Simulation summary

According to r²SCAN, CoNi₁₂Ge₃ (No. 123) has a μ_0M_s of 0.37 T and a spin polarization ratio at the Fermi level of -62 %.

At the r²SCAN level, Na2PdIrF8 (P-1) shows a Pd 4d electron count per atom (filled states) of 8.4, an occupied Pd 4d band center relative to the valence band maximum of -1.12 eV, an Ir 5d electron count per atom (filled states) of 6.4, an occupied Ir 5d band center relative to the valence band maximum of -3.52 eV, a F 2p electron count per atom (filled states) of 5.6 and an occupied F 2p band center relative to the valence band maximum of -4.60 eV.

At the r2SCAN+U+rVV10 level, BaFe2I8 (C2/m) shows a magnitude of m_s(Fe) with SOC of 3.80 μB.

According to r²SCAN, Ca₂YAu (No. 99) has an ω_p of 3.25 eV, a root-mean-square Fermi velocity of 4.42 ×10⁵ m/s, a ρ_0λ product of 22.7 ×10⁻¹⁶ Ω m², an ω_p,min of 3.02 eV, a maximum plasma energy ħω_p of 3.66 eV and a resistivity–mean free path product along the best axis of 18.2 ×10⁻¹⁶ Ω m².

At the r²SCAN level, Zr4PdAg (P4/mmm) shows a spectral extent of optical hyperbolicity of 0.00 eV and an average interband ε₂ between 800 and 2500 nm of 40.

At the r²SCAN level, tetragonal germanium phosphide shows a Ge 4s electron count per atom (filled states) of 1.5, a mean energy of the filled germanium 4s states measured from the Fermi level of -8.57 eV, a Ge 4p electron count per atom (filled states) of 2.4, a P 3p electron count per atom (filled states) of 3.5 and a mean energy of the filled phosphorus 3p states measured from the Fermi level of -4.17 eV.

At the r²SCAN level, Sc₁₃Zr₃ (No. 38) shows a total magnetic moment per atom of 0.43 Bohr magnetons per atom.

According to r2SCAN+rVV10, C6H5BrN2O2 (Pna21) has an average volume of carbon atoms by Bader partitioning of 9.7 Å3, an average volume of hydrogen atoms by Bader partitioning of 4.7 Å3, an average volume of oxygen atoms by Bader partitioning of 17.0 Å3, an average volume of nitrogen atoms by Bader partitioning of 11.4 Å3 and an average volume of bromine atoms by Bader partitioning of 33.8 Å3.

According to r²SCAN, MgAu₂ZnAl (No. 156) has a CIELAB lightness L* of 79, a CIELAB a* of -1, a CIELAB b* of -4 and a chroma (C*_ab) of 4.

At the r²SCAN level, CeCd₃ (No. 225) shows a calculated E_gap of 0.00 eV.

According to r2SCAN shifted to the HSE06 gap, Cs₂Hf₂O₅ (No. 12) has a RI (long-wavelength limit) of 1.80, an ε_inf of 3.24, a RI at 589 nm of 1.83, a birefringence in the long-wavelength limit of 0.100, a birefringence at a wavelength of 589 nm of 0.106 and an Abbe number of 45.

According to r2SCAN+rVV10, C₂H₆N₄NaO₄P (No. 15) has an electron density-of-states effective mass of 2.4 m₀, an electron effective density of states (Nc) at 300 K of 9.6e+19 cm^-3, a ΔE to next CB of 0.23 eV, an effective hole mass of 7.7 m₀, an effective hole mass for density of states calculations of 9.4 m₀ and an effective density of states for holes at T = 300 K of 7.2e+20 cm^-3.

At the r²SCAN level, C15 YIr₂ shows a modulus of rigidity of 91.7 GPa, an elastic modulus (E) of 241 GPa, a Poisson's ratio of 0.31, a ρ of 14.7 g cm⁻³, a bulk modulus B of 214 GPa and a Ranganathan–Ostoja-Starzewski anisotropy index of 0.21.

According to r²SCAN, SrLa₂ThN₄ (No. 42) has an average volume of strontium atoms by Bader partitioning of 17.2 Å3, an average volume of lanthanum atoms by Bader partitioning of 20.2 Å3, an average volume of thorium atoms by Bader partitioning of 20.1 Å3 and an average volume of nitrogen atoms by Bader partitioning of 17.6 Å3.

According to r²SCAN, ScB₂C₂ (No. 55) has a stiffness coefficient c11 of 654 GPa, a stiffness coefficient c12 of 128 GPa, a stiffness coefficient c13 of 33.3 GPa, a stiffness coefficient c22 of 684 GPa, a stiffness coefficient c23 of 48.5 GPa and a stiffness coefficient c33 of 256 GPa.

At the HSE level, TlCuSe₂ (No. 122) shows a calculated E_gap of 0.00 eV.

According to r2SCAN shifted to the HSE06 gap, Sr₅Ag₂F₁₂ (No. 12) has a RI (long-wavelength limit) of 1.51, an ε_inf of 2.27, a RI at 589 nm of 1.52, a birefringence in the long-wavelength limit of 0.006, a birefringence at a wavelength of 589 nm of 0.007 and an Abbe number of 71.

According to r2SCAN shifted to the HSE06 gap, Ag₂InBS₄ (No. 82) has a RI (long-wavelength limit) of 2.53, an ε_inf of 6.42, a RI at 589 nm of 2.74, a birefringence in the long-wavelength limit of 0.032, a birefringence at a wavelength of 589 nm of 0.021 and a direct absorption onset at α = 1 μm⁻¹ of 2.47 eV.

According to r²SCAN, Mo3Ru (Pm-3n) has a small-sphere absorption in water over the 400–700 nm range of 8.3 μm²/μm³ and a small-sphere absorption in water over the 700–1350 nm range of 2.6 μm²/μm³.

At the r2SCAN+rVV10 level, Sr2CuAs2 (C2/m) shows a Re(ε) at 633 nm of 15 and an imaginary permittivity ε″ at 633 nm of 13.

According to r2SCAN+rVV10, SeF (No. 1) has an energy spacing of the two uppermost valence bands of 0.42 eV.

At the r2SCAN+U level, K₃Ce(PO₄)₂ (No. 11) shows a calculated direct band gap of 2.13 eV.

At the r²SCAN level, RbAgRhF₆ (No. 149) shows a closest Rh–F contact distance of 1.93 Å, a closest Ag–F contact distance of 2.41 Å and a closest Rb–F contact distance of 2.81 Å.

According to r²SCAN, CaMg2Pt (Pnma) has an interband imaginary permittivity ε″ at 3 eV of 5.9 and an interband imaginary permittivity ε″ at 5 eV of 3.7.

At the r²SCAN level, Ba₂ZnGa₃ (No. 69) shows a reflection dip wavelength λ_dip of 520 nm and a reflectance at the dip of 29 %.

According to r2SCAN+U+rVV10, RbCuScBr₆ (No. 1) has a formation energy per atom of -1.44 eV atom⁻¹.

According to HSE, sodium calcium pyrophosphate (Na₂CaP₂O₇) (No. 2) has a calculated E_gap of 6.92 eV.

According to r²SCAN, Sr₂H₃F (No. 26) has a H 1s electron count per atom (filled states) of 1.6, an occupied H 1s band center relative to the valence band maximum of -0.88 eV, a F 2p electron count per atom (filled states) of 5.8 and an occupied F 2p band center relative to the valence band maximum of -4.07 eV.

According to r²SCAN, Ba₂Au₃In₄Sb (No. 115) has an average volume of barium atoms by Bader partitioning of 28.2 Å3, an average volume of gold atoms by Bader partitioning of 30.4 Å3, an average volume of indium atoms by Bader partitioning of 23.8 Å3 and an average volume of antimony atoms by Bader partitioning of 31.8 Å3.

At the r2SCAN+rVV10 level, AgHgBr₃ (No. 36) (remark: elastically unstable) shows a stiffness coefficient c11 of 29.6 GPa, a stiffness coefficient c12 of 18.3 GPa, a stiffness coefficient c13 of 20.9 GPa, a stiffness coefficient c22 of 22.1 GPa, a stiffness coefficient c23 of 11.1 GPa and a stiffness coefficient c33 of 36.4 GPa.

At the r2SCAN shifted to the HSE06 gap level, TlHgIrF6 (P-31c) shows an ordinary index n_o at 589 nm (E ⊥ c) of 2.34 and a n (E ∥ c, λ = 589 nm) of 1.74.

According to r²SCAN, CsAc₂F₇ (No. 65) has a formation energy per atom of -4.13 eV atom⁻¹.